* 4H-SiC in P63mc, La at the C position, 4H polytype, hexagonal (h) C site, charge -1, La relaxed off the site, no free-carrier scattering, averaged over directions: r2SCAN + T-matrix and Boltzmann transport (remark: this method missed its lab check on dopants that give free carriers; the defect's scattering is probably a little low; rough, as it's largely extrapolated to long waves) κL at 300 K with 1 × 10²¹ defects/cm³ 36.0 W/(m K)
* bilayer of H-MoSTe (Te-Mo-S from the bottom) on MoSe2 in AbA AcA stacking, sites lettered from the bottom, anions in capitals, strained to a common lattice: optB86b-vdW (remark: not checked against measurements) electrostatic potential difference (vacuum above minus vacuum below) -1366.0 mV
* wurtzite AlN with Zn on 25% of the cation sites and Hf on 25% of the cation sites, stress-free, one quasi-random Al24Zn12Hf12N48 cell, single domain: LDA (remark: not checked against measurements) stiffness matrix element C11 285 GPa, stiffness matrix element C12 149 GPa, stiffness matrix element C13 135 GPa, stiffness matrix element C33 196 GPa, stiffness matrix element C44 85 GPa
* Si(100)-(2×1), with one OH and one H on each dimer, and every OH on the same side of the row, Cl atom (in Cl2MoO2; bonded to Mo; accepting an H bond from O; one of 2 alike) of reacted MoO2Cl2 (inserted into a surface Si-Si bond), coverage 0.85 per nm²: r2SCAN ΔSCF on r2SCAN+rVV10 geometries (remark: not checked against measurements; other products may be lower; less sure, as electrons probably drifted into a level that the hole pulls down) Cl 2p3/2 BE shift (reference: Cl attached to Mo in MoO2Cl2 vapor) -3.67 eV, core-hole screening part of the Cl 2p3/2 CLS relative to Cl bonded to Mo in an isolated MoO2Cl2 molecule -2.34 eV